Simulation summary

- zinc selenogallate (space group Ama2), -0.5% biaxial strain parallel to (001): HSE06@PBE theoretical band gap 1.75 eV [experiment: unstrained ZnGa2Se4 (phase not stated): band gap = 2.2 eV (298 K, approximate value)]
- S4VW (space group P-6m2), -2% biaxial strain parallel to (0001): PBE+D3(BJ) theoretical band gap 0.00 eV
- ordered AlP0.25Sb0.25As0.5 (space group I-4), +2.4% biaxial strain parallel to (110): GLLB-SC theoretical band gap 1.77 eV
- Te3O4 (space group Pmmm), at 2 GPa: PBE+D3 theoretical band gap 0.21 eV
- HfN6Ti5 (space group C2/m), +1.6% biaxial strain parallel to (010): LAK theoretical band gap 0.00 eV
- BiBr6Cs2Li (space group P4/mmm), constrained to the Cs2LiBiI6 lattice: HSE06@PBE theoretical band gap 2.01 eV
- germanium(II) oxide (space group P4/nmm): rev-vdW-DF2 theoretical band gap 1.07 eV
- MoO6TeZn, sheet, constrained to the CdTeMoO6 lattice: r2SCAN theoretical band gap 3.51 eV
- C2SiZr (space group R3m), +1.2% biaxial strain parallel to (0001): LDA theoretical band gap 0.98 eV
- Mg2SnGeO6 (space group R3), +2% biaxial strain in the (11-20) plane, other dimensions held: HSE06@PBE theoretical band gap 3.40 eV
- Au3RbSe2 (space group P-3m1), (0001)-plane biaxial strain: +3.6%, cell clamped out of plane: HSE06@PBE theoretical band gap 2.17 eV
- Ga2O6Zn3 (space group R3m): PBE+D3(BJ) theoretical band gap 0.88 eV